Simulation summary

GGA-PBEsol predicts that rhombohedral HfZr4C2N3 [No. 166] has a formation energy of -1.75 eV/atom.
DFT-LDA predicts that WMoSTe3 [Imm2] (-2% biaxial strain in the (010) plane) has a volume of 22.1 Å³/atom.
HSE gives Mo4AlS8 [F-43m] a largest spin moment on one atom of 0.230 μB.
PBE+D3(BJ) gives hexagonal TiSSe [No. 186] (remark: doubtful) a density of states within about 0.4 eV of the Fermi level of 0.362 states/eV per atom.